Simulation summary

Crystal, Space group, Theory, Remark, ω_max(Γ) [cm⁻¹]
CoGe2MgO6, #2, r2SCAN+U, without LO-TO splitting, 840
Sr2BiFeO6, P21/c, r2SCAN+U, without LO-TO splitting, 663
La2MoO5, I4/m, r2SCAN+U, has imaginary modes; without LO-TO splitting, 759
platinum selenide (Pt2Se3), #166, r2SCAN+rVV10, without LO-TO splitting, 229
Ca2NF, Fd-3m, DFT (r2SCAN), without LO-TO splitting, 540
C2CoN7Sr6, #18, DFT (r2SCAN), without LO-TO splitting, 2056
Mn2O6SbV, #14, r2SCAN+U, without LO-TO splitting, 719
bismuth manganese indium sulfide (BiMnIn2S6), #2, DFT (r2SCAN), without LO-TO splitting, 345
GeS3SeZr, #36, r2SCAN+rVV10, without LO-TO splitting, 524
niobium vanadium oxide (NbV3O8), #8, r2SCAN+U, without LO-TO splitting, 899
AgN2O6, #14, r2SCAN+rVV10, without LO-TO splitting, 1503
FO3TiY, #12, DFT (r2SCAN), without LO-TO splitting, 777
L12 LaSn3, Pm-3m, DFT (r2SCAN), without LO-TO splitting, 141
Zn2Sn2As3P, C2, r2SCAN+rVV10, without LO-TO splitting, 327
ordered TiGe0.75Si0.25, #11, DFT (r2SCAN), without LO-TO splitting, 390
sodium rhodium chloride (Na3RhCl6), #163, DFT (r2SCAN), without LO-TO splitting, 323
Sr3MgGe2O8, C2/c, DFT (r2SCAN), without LO-TO splitting, 857
FeSi-type RhSn, -, DFT (r2SCAN), without LO-TO splitting, 209
Ba2Ag2TeSF2, P4mm, DFT (r2SCAN), without LO-TO splitting, 272
BaCuLaS2Te, #63, r2SCAN+rVV10, without LO-TO splitting, 266
barium titanium oxide (Ba2Ti11O24), #1, DFT (r2SCAN), without LO-TO splitting, 840
Ag2ZnSnTeS3, Cm, r2SCAN+rVV10, without LO-TO splitting, 335
ordered Mg0.2Cd0.8S, #160, r2SCAN+rVV10, without LO-TO splitting, 376
BIn2O12P3, #176, DFT (r2SCAN), without LO-TO splitting, 1390
GeMnO4Zn, #62, r2SCAN+U, without LO-TO splitting, 770
thortveitite-type As2Ca2O7, -, DFT (r2SCAN), has imaginary modes; without LO-TO splitting, 933
lithium rhodium fluoride (LiRhF6), #148, DFT (r2SCAN), without LO-TO splitting, 643
terbium iron gallium sulfide (Tb3FeGaS7), #173, DFT (r2SCAN), without LO-TO splitting, 389
barium copper arsenide (BaCuAs), #194, r2SCAN+rVV10, without LO-TO splitting, 180
Cu3MoO3F3, R3, DFT (r2SCAN), without LO-TO splitting, 746
intermetallic CaNiIn2, #63, DFT (r2SCAN), without LO-TO splitting, 191
211 MAX phase AlCTi2, -, DFT (r2SCAN), without LO-TO splitting, 650